formula	functional	interfacial separation [angstrom]
Au(111) on ZrO2(110) (polar orthorhombic hafnia structure)	r²SCAN+rVV10	2.36
Ca(001) on TaN(110) (rock salt structure)	r²SCAN+rVV10	1.58
Cr(110) on B2O3(01−11) (trigonal boria structure)	r²SCAN+rVV10	1.71
La(111) on MoO2(010) (tugarinovite structure)	r²SCAN+rVV10	0.62
Pt(111)/Sr-ended SrHfO3(101)	r²SCAN+rVV10	2.48
Sn(100) on SnO2(100) (rutile structure)	r²SCAN+rVV10	2.17
Ga(010)/AlF3(10−10)	r²SCAN+rVV10	2.33
In(101) on CaF2(110) (fluorite structure)	r²SCAN+rVV10	2.85